Computed values

Task: estimate the r²SCAN result for hexagonal MoRu₂B₅ [P6̄m2].
Answer: magnetic moment 0.00 μB/atom

Q: What does r²SCAN give for orthorhombic Th₃In₅ [Cmcm]?
A: The magnetic moment is 0.00 μB/atom.

Q: What does LDA give for LiMgGa2 [P4/mmm]?
A: The magnetic moment is 0.00 μB/atom.

Task: estimate the r²SCAN+rVV10 result for monoclinic Cs₂Ca₂O₃ [P2₁/c].
Answer: magnetic moment 0.00 μB/atom

Task: estimate the r²SCAN+rVV10 result for cubic Mg₃MnSe₄ [P4̄3m].
Answer: magnetic moment 0.00 μB/atom

Task: estimate the r²SCAN result for monoclinic Li₆MgBr₆Cl₂ [Cm].
Answer: magnetic moment 0.00 μB/atom

Q: What does r²SCAN give for rhombohedral Ba₃Pb₅S₈ [R3m]?
A: The magnetic moment is 0.00 μB/atom.

Q: What does r²SCAN+rVV10 give for tetragonal CuAg₃Al₉ [I4mm]?
A: The magnetic moment is 0.00 μB/atom.

Task: estimate the HSE result for monoclinic CsTaB₂O₆ [Cm].
Answer: magnetic moment 0.00 μB/atom

Q: What does r²SCAN+rVV10 give for Ra2SrI6 [I4/mmm]?
A: The magnetic moment is 0.00 μB/atom.

Q: What does r²SCAN+rVV10 give for monoclinic Mg(ClO₂)₂ [P2₁]?
A: The magnetic moment is 0.00 μB/atom.

Task: estimate the r²SCAN result for tetragonal NaSrNi₂N₂ [P4/mmm].
Answer: magnetic moment 0.00 μB/atom

Q: What does r²SCAN+rVV10 give for monoclinic Zn₂MoO₄F₂ [C2]?
A: The magnetic moment is 0.00 μB/atom.

Q: What does r²SCAN give for Mg2Pt [I4/mcm]?
A: The magnetic moment is 0.00 μB/atom.

Task: estimate the r²SCAN result for hexagonal Pt₃AgGaGe [P6̄m2].
Answer: magnetic moment 0.00 μB/atom

Q: What does BEEF-vdW give for β-ZrSi [Cmcm]?
A: The magnetic moment is 0.00 μB/atom.

Task: estimate the vdW-DF-cx result for orthorhombic TlHS [Pnma].
Answer: magnetic moment 0.00 μB/atom

Task: estimate the r²SCAN result for rhombohedral RbAuF₂ [R3̄m].
Answer: magnetic moment 0.00 μB/atom

Q: What does GGA-PBEsol give for orthorhombic KAgCl₂ [Pmn2₁]?
A: The magnetic moment is 0.00 μB/atom.

Task: estimate the rev-vdW-DF2 result for Cd2OF2 [C2/c].
Answer: magnetic moment 0.00 μB/atom

Task: estimate the r²SCAN+rVV10 result for hexagonal Lu₃As₂Te [P6₃/mmc].
Answer: magnetic moment 0.00 μB/atom

Task: estimate the r²SCAN result for tetragonal MgPd₂Hg [P4/mmm].
Answer: magnetic moment 0.00 μB/atom

Q: What does r²SCAN give for Ba2OsN4 [P21/m]?
A: The magnetic moment is 0.00 μB/atom.

Task: estimate the r²SCAN result for Li2Si3B2O10 [P3121].
Answer: magnetic moment 0.00 μB/atom